SnxGe1−xO2 (x = 0.381) (space group No. 136), randomly mixed alloy
functional: r²SCAN
energy of mixing: 43.8 meV atom⁻¹
alloy interaction parameter: 0.557 eV per shared site
theoretical density: 6.54 g cm⁻³
(V − V_Vegard)/V_Vegard: 0.3 %